Calculated properties

Within GGA-PBEsol, tetragonal ordered Mg0.6Zn0.4Se (space group I-4m2) (+1% uniaxial strain along [110]) (remark: without LO-TO splitting) is found to have a highest-frequency Γ mode without LO–TO splitting of 337 1/cm. Within TM, orthorhombic NiTa (space group Cmcm) is found to have an atomic volume of 14 A^3/atom. ZrTa2C (space group Cmmm) (+1% biaxial strain in the (001) plane) was studied in r²SCAN, where its maximum first-shell C–neighbour separation r_max equals 2.442 Å and its lattice strain perpendicular to the (001) planes equals -0.448 %. ScZr2Zn6 (space group P6/mmm) was studied in GGA-PBEsol, where its C33 equals 135.0 GPa, its C44 equals 67.93 GPa, its νH equals 0.243, its polycrystalline longitudinal sound velocity equals 5.307 km/s, its vt (polycrystal) equals 3.094 km/s and its Debye temperature (elastic) equals 400.5 K. Within PET-MAD-S 1.6+D3(BJ) (machine-learned potential), tetragonal AuCl2Cs3 (space group I4/mmm) (remark: without LO-TO splitting) is found to have a highest-frequency Γ mode without LO–TO splitting of 123 1/cm. cubic CMgTa3 (space group Pm-3m) was studied in LDA, where its N(E) within ~0.2 eV of EF equals 0.991 states/eV per atom, its Hill shear modulus equals 24.44 GPa, its Young's modulus (Voigt–Reuss–Hill average) equals 70.56 GPa, its C11 equals 265.2 GPa, its C12 equals 178.2 GPa and its C44 equals 16.28 GPa. Within HSE06, rhombohedral ordered Sr0.5Ca0.5 (space group R-3m) (remark: doubtful: it includes the strain energy of another functional's geometry) is found to have an E_f of 0.0 eV/atom. Within r²SCAN, rhombohedral GeMgN2 (space group R-3m) (-3% biaxial strain in the (10-10) plane) is found to have an atomic volume of 9 A^3/atom. Within r²SCAN, tetragonal Fe8Mo (space group I4/mmm) (remark: doubtful; without LO-TO splitting) is found to have a highest-frequency Γ mode without LO–TO splitting of 315 1/cm. triclinic CdMgSSe4TeZn4 (space group P1) was studied in SCAN (remark: doubtful: it includes the strain energy of another functional's geometry), where its E_f equals -0.8 eV/atom. Within rVV10, monoclinic ordered Hf0.5Ti0.5Te3 (space group Pm) is found to have an atomic volume of 29 A^3/atom. In the lab, SeSn (orthorhombic, Pnma) shows a density of 6.179 g/cm³ (300 K). Within rVV10, orthorhombic SeSn (space group Fmm2) is found to have a lattice parameter a of 6.122 Å, a b-axis length of 12.82 Å, a unit-cell parameter c of 6.135 Å, a theoretical density of 5.455 g/cm^3, a mean nearest-neighbor separation of 2.773 Å and a shortest Se–neighbor distance in the first coordination shell of 2.773 Å.